Task: estimate the r2SCAN-D4/SMD//B3LYP-D4 result for the aqueous cleavage of the Si-Si bond of Si(OH)3-SiH2BH3⁻ (a cluster model of boron-doped silicon) by water (microsolvated by 3 additional waters, in pure water, associative channel) (remark: this method missed its lab check).
Answer: ΔG_RC relative to isolated reactants (T = 25 °C) 2.3 kJ mol⁻¹, Gibbs free energy of the first transition state (Si-O bond formation and 2 H transfers) relative to the separated reactants at 25 °C 94.5 kJ mol⁻¹, Gibbs free energy of the intermediate (adduct) relative to the separated reactants at 25 °C 95.8 kJ mol⁻¹, Gibbs free energy of TS2 (Si–Si cleavage and H transfer) relative to the separated reactants at 25 °C 146.1 kJ mol⁻¹ and G(product complex) − G(separated reactants) at 25 °C -98.9 kJ mol⁻¹

Q: What does LC-ωPBE-D3(BJ)/SMD//B3LYP-D4 give for the aqueous cleavage of the Si-O bond of Si(CF3)(OH)2-OSiH3 (a cluster model of a low-k film or a silane's monolayer) by HF with H3O⁺ (3 further explicit waters, etchant at 1 mol/L, its parts already together, associative path) (remark: this method missed its lab check)?
A: The ΔG_RC relative to isolated reactants (T = 25 °C) is 25.2 kJ mol⁻¹, the ΔG‡(TS1) vs. separated reactants (Si–F formation + H transfer, 25 °C) is 44.2 kJ mol⁻¹, the free energy of intermediate 1 (adduct) at 25 °C with respect to the separated reactants is 27.8 kJ mol⁻¹, the Gibbs free energy of the second intermediate (adduct) relative to the separated reactants at 25 °C is 33.1 kJ mol⁻¹, the relative Gibbs energy of TS3 (Si-O scission, 25 °C, separated reactants = 0) is 38.5 kJ mol⁻¹ and the G(product complex) − G(separated reactants) at 25 °C is 24.3 kJ mol⁻¹.

Q: What does r2SCAN-D4/SMD//B3LYP-D4 give for the aqueous cleavage of the Ge-O bond of Ge(GeH3)(OH)2-OGeH3 (a cluster model of germanium's native oxide) by F⁻ (3 additional explicit H₂O, etchant at 1 mol L⁻¹, associative reaction path) (remark: this method missed its lab check)?
A: The ΔG_RC relative to isolated reactants (T = 25 °C) is 18.5 kJ mol⁻¹, the Gibbs free energy change at 25 °C from the separated reactants to transition state 1 (Ge-F bond-forming step) is 39.1 kJ mol⁻¹, the Gibbs free energy of the intermediate (adduct) relative to the separated reactants at 25 °C is 26.3 kJ mol⁻¹, the ΔG(isolated reactants → transition state 2) for cleavage of the Ge–O bond at 25 °C is 63.1 kJ mol⁻¹ and the G(product complex) − G(separated reactants) at 25 °C is 31.3 kJ mol⁻¹.

Task: estimate the r2SCAN-D4/SMD//B3LYP-D4 result for H2F3⁻-mediated Si–N bond breaking in the Si(NHSiH3)(NH2)2-NHSiH3 cluster model of silicon nitride in water (3 additional explicit H₂O, etchant at 1 mol L⁻¹, associative reaction path) (remark: this method missed its lab check).
Answer: ΔG_RC relative to isolated reactants (T = 25 °C) -8.2 kJ mol⁻¹, Gibbs free energy change at 25 °C from the separated reactants to transition state 1 (Si-F bond-forming step) 16.0 kJ mol⁻¹, free energy of intermediate 1 (adduct) at 25 °C with respect to the separated reactants -47.9 kJ mol⁻¹, Gibbs free energy of TS2 (2 H transfers) relative to the separated reactants at 25 °C -37.4 kJ mol⁻¹, Gibbs free energy of the second intermediate (adduct) relative to the separated reactants at 25 °C -63.2 kJ mol⁻¹ and relative Gibbs energy of the third transition state (Si-F bond formation, 25 °C, separated reactants = 0) -18.9 kJ mol⁻¹